DFT results

Within LC-ωPBE-D3(BJ)/SMD//B3LYP-D4, the Si-Si oxidation step for SiGe in aqueous H2O2 (cluster model: Si(OH)3-Si(SiH3)2GeH3) (3 extra explicit H2O, [etchant] = 1 M, multistep oxidation pathway) (remark: this method missed its lab check) is found to have a ΔG_RC relative to isolated reactants (T = 25 °C) of 15.7 kJ/mol, a ΔG(INT) vs. separated reactants (adduct, 25 °C) of 75.8 kJ/mol, a Gibbs free energy of TS2 (Si–O formation, Si–Si and O–O cleavage, H transfer) relative to the separated reactants at 25 °C of 128.6 kJ/mol and a Gibbs free energy of the product complex relative to the separated reactants at 25 °C of -488.6 kJ/mol. the aqueous cleavage of the Zr-O bond of Zr(OH)3-OZr(OH)3 (a cluster model of ZrO2) by oxalic acid (3 further explicit waters, etchant at 1 mol/L, a path on which the metal first binds the new group) was studied in PBE0-D3(BJ)/SMD//B3LYP-D4 (remark: this method missed its lab check; includes the metal's uptake of water; the metal may hold too few waters; forms with a further bridge, which can be much lower, were left out), where its ΔG_RC relative to isolated reactants (T = 25 °C) equals -72.6 kJ/mol, its relative Gibbs energy of intermediate 1 (bond intact, new group other than H2O on the metal center, 25 °C, separated reactants = 0) equals -97.9 kJ/mol, its G_rel(TS2) at 25 °C (Zr–O bond making, isolated reactants = 0) equals -88.3 kJ/mol, its Gibbs free energy of the second intermediate (bond intact, new non-water ligand on the metal) relative to the separated reactants at 25 °C equals -130.6 kJ/mol, its TS3 free energy vs. free reactants (Zr-O bond rupture, 25 °C) equals -86.6 kJ/mol and its Gibbs free energy of the product complex relative to the separated reactants at 25 °C equals -123.7 kJ/mol.